DFT results

TiPd4Au [Cmme, No. 67] was studied in r2SCAN, where its ⟨q_Bader⟩(Ti) equals 1.60 e, its ⟨q_Bader⟩(Pd) equals -0.27 e and its ⟨q_Bader⟩(Au) equals -0.51 e.

Within r²SCAN+rVV10, C14H24N6O12S2Zn [P-1] is found to have a ⟨q_Bader⟩(N) of -1.33 e, a ⟨q_Bader⟩(H) of 0.32 e, a ⟨q_Bader⟩(Zn) of 1.44 e, a ⟨q_Bader⟩(C) of 0.83 e, a ⟨q_Bader⟩(O) of -1.27 e and a ⟨q_Bader⟩(S) of 1.27 e.

La(OH)Se [P21/m] was studied in r2SCAN, where its ⟨q_Bader⟩(La) equals 2.03 e, its ⟨q_Bader⟩(O) equals -1.33 e, its ⟨q_Bader⟩(H) equals 0.58 e and its ⟨q_Bader⟩(Se) equals -1.28 e.

Sr3Au5 [Cmcm, No. 63] was studied in r2SCAN, where its ⟨q_Bader⟩(Sr) equals 1.43 e and its ⟨q_Bader⟩(Au) equals -0.86 e.

Within r²SCAN+U+rVV10, Rb2LiMnBr5 [Cmc21, No. 36] is found to have a ⟨q_Bader⟩(Rb) of 0.84 e, a ⟨q_Bader⟩(Li) of 0.89 e, a ⟨q_Bader⟩(Mn) of 1.36 e and a ⟨q_Bader⟩(Br) of -0.79 e.

Within r2SCAN, calcium pyrotantalate (Ca2Ta2O7) [Cmcm, No. 63] is found to have a ⟨q_Bader⟩(Ca) of 1.65 e, a ⟨q_Bader⟩(Ta) of 3.03 e and a ⟨q_Bader⟩(O) of -1.34 e.

PdAuBr4 [P-1] was studied in r²SCAN+rVV10, where its ⟨q_Bader⟩(Pd) equals 0.48 e, its ⟨q_Bader⟩(Au) equals 0.45 e and its ⟨q_Bader⟩(Br) equals -0.23 e.

Sr2IrTaO6 [C2/m, No. 12] was studied in r2SCAN, where its ⟨q_Bader⟩(Sr) equals 1.64 e, its ⟨q_Bader⟩(Ir) equals 1.52 e, its ⟨q_Bader⟩(Ta) equals 2.92 e and its ⟨q_Bader⟩(O) equals -1.29 e.

K2LiCaBr5 [Cmc21, No. 36] was studied in r²SCAN+rVV10, where its ⟨q_Bader⟩(K) equals 0.85 e, its ⟨q_Bader⟩(Li) equals 0.90 e, its ⟨q_Bader⟩(Ca) equals 1.56 e and its ⟨q_Bader⟩(Br) equals -0.83 e.

V3Cr3Sn2 [R32, No. 155] was studied in r2SCAN, where its ⟨q_Bader⟩(V) equals 0.52 e, its ⟨q_Bader⟩(Cr) equals 0.20 e and its ⟨q_Bader⟩(Sn) equals -1.08 e.

Within r2SCAN, Ti2MoAl2 [C2/m, No. 12] is found to have a ⟨q_Bader⟩(Ti) of 0.95 e, a ⟨q_Bader⟩(Mo) of -1.48 e and a ⟨q_Bader⟩(Al) of -0.21 e.

ordered Rb1.5Li0.5NpSe3 [C2/m, No. 12] was studied in r²SCAN+rVV10, where its ⟨q_Bader⟩(Rb) equals 0.79 e, its ⟨q_Bader⟩(Li) equals 0.92 e, its ⟨q_Bader⟩(Np) equals 1.93 e and its ⟨q_Bader⟩(Se) equals -1.19 e.

Within r2SCAN, Na2ThF6 [P321] is found to have a ⟨q_Bader⟩(Na) of 0.91 e, a ⟨q_Bader⟩(Th) of 3.03 e and a ⟨q_Bader⟩(F) of -0.81 e.

Within r2SCAN, ordered Mg0.5Zn0.5Cu2 [F-43m, No. 216] is found to have a ⟨q_Bader⟩(Mg) of 1.60 e, a ⟨q_Bader⟩(Cu) of -0.41 e and a ⟨q_Bader⟩(Zn) of 0.05 e.

K3Ce2NpSe6 [C2/m] was studied in r²SCAN+rVV10, where its ⟨q_Bader⟩(K) equals 0.80 e, its ⟨q_Bader⟩(Ce) equals 1.81 e, its ⟨q_Bader⟩(Np) equals 1.82 e and its ⟨q_Bader⟩(Se) equals -1.30 e.

Within r2SCAN, BaPd(IO3)4 [P1] is found to have a ⟨q_Bader⟩(Ba) of 1.71 e, a ⟨q_Bader⟩(Pd) of 0.99 e, a ⟨q_Bader⟩(I) of 2.68 e and a ⟨q_Bader⟩(O) of -1.12 e.

C7H11N3O2S [P-1, No. 2] was studied in r²SCAN+rVV10, where its ⟨q_Bader⟩(C) equals 0.48 e, its ⟨q_Bader⟩(H) equals 0.17 e, its ⟨q_Bader⟩(O) equals -1.21 e, its ⟨q_Bader⟩(N) equals -0.98 e and its ⟨q_Bader⟩(S) equals 0.13 e.

Within r²SCAN+rVV10, C14H10N2O5 [P21, No. 4] is found to have a ⟨q_Bader⟩(C) of 0.27 e, a ⟨q_Bader⟩(H) of 0.19 e, a ⟨q_Bader⟩(O) of -0.94 e and a ⟨q_Bader⟩(N) of -0.48 e.

Within r2SCAN, ordered ScPtIn0.5Al1.5 [Cm, No. 8] is found to have a ⟨q_Bader⟩(Sc) of 1.59 e, a ⟨q_Bader⟩(Pt) of -3.43 e, a ⟨q_Bader⟩(In) of -0.27 e and a ⟨q_Bader⟩(Al) of 1.32 e.

Within r2SCAN, La2Pt4Zn3Ga [P-4m2] is found to have a ⟨q_Bader⟩(La) of 1.69 e, a ⟨q_Bader⟩(Pt) of -1.19 e, a ⟨q_Bader⟩(Zn) of 0.31 e and a ⟨q_Bader⟩(Ga) of 0.43 e.

CaY5Ru4 [P4/mmm, No. 123] was studied in r2SCAN, where its ⟨q_Bader⟩(Ca) equals 0.92 e, its ⟨q_Bader⟩(Y) equals 1.32 e and its ⟨q_Bader⟩(Ru) equals -1.75 e.

Within r2SCAN, Cu2ScInO4 [P-3m1, No. 164] is found to have a ⟨q_Bader⟩(Cu) of 0.58 e, a ⟨q_Bader⟩(Sc) of 2.10 e, a ⟨q_Bader⟩(In) of 1.96 e and a ⟨q_Bader⟩(O) of -1.30 e.

Within r2SCAN, SrMgRh [P-62m, No. 189] is found to have a ⟨q_Bader⟩(Sr) of 1.22 e, a ⟨q_Bader⟩(Mg) of 1.31 e and a ⟨q_Bader⟩(Rh) of -2.53 e.

Within r2SCAN, AgAsSeS [Pm, No. 6] is found to have a ⟨q_Bader⟩(Ag) of 0.46 e, a ⟨q_Bader⟩(As) of 0.66 e, a ⟨q_Bader⟩(Se) of -0.41 e and a ⟨q_Bader⟩(S) of -0.71 e.